Within r²SCAN, substitutional P on Si sites at the CoSi(001)/TiN(111) interface (B20 CoSi, N-terminated TiN) (substituting on the most compressed Si site, one solute atom per 1.15 nm², matched at 6:15 surface cells, rotated by 0°, TiN strained by 1.5% and -2.4%) (remark: not checked against measurements; an idealized interface, with no sites tried inside the TiN; r2SCAN probably overstates its magnetism; may not be fully relaxed; the host has moments that may be an artifact; the interface was relaxed in a higher electronic state) is found to have a segregation energy from a substitutional site in bulk CoSi (negative if bound) of -0.09 eV.